- Cu2Sb-type MnAlGe (space group P4/nmm, No. 129), uniaxially strained by -1% along [100]: r2SCAN (remark: doubtful) E_strain 0.591 meV/atom, axial stress under uniaxial loading (tensile positive) -1.207 GPa
- La2Sc3GaN6 (space group Pm, No. 6), in the unit cell of Y2Sc3GaN6: LAK calculated minimum direct band gap 0.517 eV
- NaBiS2 (space group Cmmm, No. 65): PBEsol ρ_calc 5.268 g/cm3, mean NN distance 2.801 Å, a-axis lattice constant 8.094 Å, b-axis length 11.34 Å, lattice constant c 8.136 Å
- Hf2Zn3Al3 (space group Pmmm, No. 47): r2SCAN a-axis lattice constant 4.022 Å, b-axis length 4.032 Å, lattice constant c 7.996 Å, ρ_calc 8.119 g/cm3, mean NN distance 2.827 Å
- Y2NiZn (space group P21/m, No. 11): PBEsol V/N 20.8 Å³ per atom
- K2UF6 (space group P-62m): BEEF-vdW E_f -3.48 eV per atom
- GeBiTe3 (space group R-3, No. 148): LDA (remark: doubtful: the gap is so narrow that the bands may be crossed or inverted) calculated minimum direct band gap 0.073 eV
- SeO3 (space group P-421c, No. 114), external pressure of 6 GPa: rev-vdW-DF2 electron effective mass 0.47 m_e
- Mg2Zn2S3Te (space group R3m, No. 160): revM11 calculated minimum direct band gap 6.538 eV
- TiNi3Si2 (space group P-6m2, No. 187): PBEsol magnetization M 0.05 μB/atom
- NiPtAl2 (space group P4/mmm, No. 123): PBEsol E_f -0.80 eV per atom
- ordered Cs0.5Na1.5S (space group P-4m2, No. 115): optB88-vdW hole eff. mass (directional harmonic avg.) 1.601 m_e